Simulation summary

Lu3Bi5O12 (P212121) / r2SCAN+U / volume: 15.8 Å³ per atom
Sn<sub>2</sub>Cu<sub>3</sub>La<sub>3</sub>Se<sub>2</sub> (I2<sub>1</sub>3, cubic) / r²SCAN / volume: 23.1 Å³ per atom
MoCa<sub>3</sub>O<sub>6</sub> (R-3, rhombohedral) / r²SCAN / volume: 13.8 Å³ per atom
Fe<sub>4</sub>NdB (P6/mmm, hexagonal) / r²SCAN / volume: 13.7 Å³ per atom
ZnPt<sub>2</sub>Hf (Pmmn, orthorhombic) / r²SCAN / volume: 16.0 Å³ per atom
Ba5Sc2Nb14O23F2 (I4/mmm) / r²SCAN / volume: 13.9 Å³ per atom
Be<sub>8</sub>CaN<sub>6</sub> (C2/m, monoclinic) / r2SCANh / volume: 7.4 Å³ per atom
Al<sub>4</sub>Co<sub>3</sub>Li<sub>2</sub> (I4/mmm, tetragonal) / r²SCAN / volume: 13.0 Å³ per atom